DFT results

## monoclinic Pb4Sn2S2TeSe3 (space group #8)
DFT (r2SCAN) results
remark: doubtful: it includes the strain energy of another functional's geometry
energy of mixing from Pb2SnSTe2 and Pb2SnSSe2 in the P3m1 structure: 9.206 meV/atom